Simulation summary

tetragonal In2MgSr3 in P4/mmm, tetragonal, (110) face, 5.7 Å film | r2SCAN | density of states within about 0.2 eV of the Fermi level 0.933 states/eV per atom
Cu4CrFeSn2S8 in I-4m2 | r2SCAN | net magnetic moment 0.50 μB/atom
rhombohedral Bi6TeO12 in R-3, rhombohedral, Zr_Bi center, 1 in 12 | HSE06 | lattice constant a 10.42 Å | lattice constant c 9.352 Å | mean distance from the doped site to its 7 nearest neighbours 2.360 Å | change in volume per atom -1.008 %
tetragonal AuPd2Mn in P4/mmm, tetragonal, neutral v_Pd center, 32-atom cell, from the pure elements | SevenNet-0 (machine-learned potential) (remark: doubtful: it relaxed to a cell whose proportions differ from the given one's by over 8%) | formation energy 1.10 eV
Co3Ni2Cu5 in P3m1 | PBEsol | lattice constant a 2.479 Å | lattice constant c 20.39 Å
YNiAl2 in Cmcm | r2SCAN | elastic Debye temperature 464.7 K
AlB2-type WB2 | MN12-SX | density of states within about 0.4 eV of the Fermi level 0.352 states/eV per atom
rhombohedral NbTa2VC4 in R-3m, rhombohedral, (11-20) face, 4.6 Å film | r2SCAN | density of states within about 0.2 eV of the Fermi level 0.538 states/eV per atom
monoclinic Ge2PtS2Te2 in C2/m, monoclinic, atomically thin sheet, 3 layers | vdW-DF-cx | ionization energy 5.63 eV
V, thin (111)-oriented layer, about 8 Å thick, with Ti for the outermost V | rVV10+SOC | density of states within about 0.2 eV of the Fermi level 1.553 states/eV per atom | largest spin moment on one atom 0.431 μB | largest orbital moment on one atom, in size 0.008 μB
tetragonal In2AsSb in I-42d, tetragonal, S_As center, 1 in 8 | PBEsol | theoretical gap between filled and empty levels 0.000 eV
AgHg2InS4 in Cm, (010) surface, 10.3 Å film | PBEsol | surface energy 0.28 J/m2
rhombohedral InNa3Cl6 in R-3, rhombohedral, Se_Cl center, 1 in 18 | LDA (remark: doubtful: it includes the strain energy of another functional's geometry) | substitution energy 3.27 eV
cubic Al2YLa in Fm-3m, cubic, neutral B_i center, 32-atom cell | HSE06 | density of states within about 0.4 eV of the Fermi level 0.384 states/eV per atom
baddeleyite-type TiO2 in P21/c, monoclinic, (010) face, 4.9 Å film | SCAN (remark: doubtful: it includes the strain energy of another functional's geometry) | surface energy 2.00 J/m2; vs experiment: TiO2 (rutile, P42/mnm): mean surface energy 2.2 J/m² (calorimetry)
2H-NbS2, Se_Nb center, 1 in 8 | LDA (remark: doubtful: it includes the strain energy of another functional's geometry) | substitution energy 4.69 eV
ZnHg3Ge2Te8 in C2 | BLYP+D3 (remark: doubtful: it includes the strain energy of another functional's geometry) | formation energy -0.12 eV/atom
Hf2MoPd in P4/mmm, (110) surface, 4.7 Å film | r²SCAN+SOC | theoretical band gap 0.00 eV
BiSr2F2, thin (101)-oriented layer, about 8 Å thick (on the ordered crystal's own axes), with H for the outermost F | MS1 | theoretical band gap 0.00 eV
orthorhombic MoCuO4 in Cmcm, orthorhombic, (110) face, 14.4 Å film | r²SCAN+rVV10 | net magnetic moment 0.28 μB/atom
orthorhombic Ni4PtLa in Cmmm, orthorhombic | PBEsol | volume 14.5 Å³/atom
orthorhombic Ag5IrSc6 in Immm, orthorhombic, Pt_Ag center (site 1 of 3), 1 in 10 | HSE12s | density of states within about 0.4 eV of the Fermi level 0.535 states/eV per atom
trigonal WTaSSe3 in P-3m1, trigonal, neutral Cu_i center, 36-atom cell | r²SCAN+rVV10 | density of states within about 0.4 eV of the Fermi level 0.365 states/eV per atom
orthorhombic W2TaHfSi2 in Fmm2, orthorhombic, Ti_W center, 8.33% Ti | r2SCAN | lattice constant a 5.053 Å | lattice constant b 8.738 Å | lattice constant c 8.513 Å | mean distance from the doped site to its 15 nearest neighbours 3.001 Å | change in volume per atom 0.312 %